{"compound": "non-crystalline HfO2 with 6.7 surface OH groups per square nanometer", "system": "reaction O-[C3H9Si]* + ZrCp(NMe2)3 → O-Zr(C5H5)(NMe2)2* + [C3H9Si]NMe2 (ZrCp(NMe2)3 = (cyclopentadienyl)tris(dimethylamido)zirconium) at a full inhibitor layer of (dimethylamino)trimethylsilane (bound by SiMe3(NMe2) + H* → SiC3H9* + C2H7N; 2.5 per nm²), 1.19 nm² surface unit cell", "method": "HSE06-D3(BJ)//r²SCAN+rVV10", "remark": "not checked against measurements; a higher saddle may lie on the way; from a constrained structure, not a true saddle; one patch of a glass that a learned potential made", "transition-state energy (relative to the separated reactants) [eV]": 2.09, "activation barrier (from the adsorbed state) [eV]": 2.98}